First-principles data

crystal, symmetry, case, theory, remark, principal ¹⁹⁵Pt hyperfine value (smallest in size) [MHz], principal ¹⁹⁵Pt hyperfine value (middle in size) [MHz], principal ¹⁹⁵Pt hyperfine value (largest in size) [MHz], core-polarization part of the isotropic ¹⁹⁵Pt hyperfine coupling [MHz]
MgO, Fm-3m, "Pt on Mg's site, charge -1, spin 1/2, about D4h symmetry, nucleus: Pt with 6 O at 2.24 to 2.45 Å, part of the defect and with the most spin", HSE06, "transition-metal guests' couplings missed their lab check; much of the isotropic part may be the PAW potential's error; the orbital term is left out, and may be large", -2314, -2314, -3191, -1555
wurtzite gallium mononitride, -, "Pt replacing Ga, charge -1, spin 1, about C3v symmetry, nucleus: Pt with 4 N at 2.09 to 2.18 Å, part of the defect and with the most spin", HSE06, "transition-metal guests' couplings missed their lab check; much of the isotropic part may be the PAW potential's error; the orbital term is left out, and may be large", -491, -491, -741, -980
zinc-blende InP, F-43m, "Pt on In's site, charge +1, spin 1, about Cs symmetry, nucleus: Pt with 4 P at 2.32 to 2.36 Å, part of the defect and with the most spin", HSE06, "transition-metal guests' couplings missed their lab check; the ground state is unsure; much of the isotropic part may be the PAW potential's error; the orbital term is left out, and may be large", -418, -501, -743, -422